In4AlGaP3As3 (space group Cm) / B3LYP (remark: doubtful: it includes the strain energy of another functional's geometry) / enthalpy of mixing ΔH_mix from the Cm end members In₄Ga₂P₃As₃ and In₄Al₂P₃As₃ 0.484 meV/atom